SevenNet-l3i5 (machine-learned potential) run on Pb2SnTiO6 [Pmm2] finished: lowest zone-centre optic mode frequency (negative when imaginary) = -65.28 cm^-1
DFT-LDA run on HfGeTi2O8 [Pmm2], +0.75% shear strain between [010] and [001] finished: calculated energy gap = 2.10 eV
GGA-PBEsol run on Sn3Se4S2, sheet, -2% uniaxial strain in its plane, at right angles to a shortest lattice vector finished: calculated min. direct gap = 1.291 eV
MACE-MPA-0+D3(BJ) (machine-learned potential) run on Ga3Al3As5Sb [Cm], +1% biaxial strain in the (001) plane finished: energy difference ΔE with respect to the unstrained lattice = 2.208 meV per atom, average in-plane stress (tensile positive) = 1.468 GPa